Calculated properties

Task: estimate the r2SCAN on r2SCAN+rVV10 geometries result for a free-standing (101) slab of tetragonal (P42/nmc) ZrO2 with 6 cation layers (indexed on a 3.6 × 3.6 × 5.2 Å cell, bare, doped with 1 N for O and 1 F for O per 45 Å² cell, dopants in the outermost cation layer) (remark: the same calculation in r2SCAN+rVV10 missed its lab check).
Answer: segregation energy from the film's middle (negative if favorable) -0.873 eV per N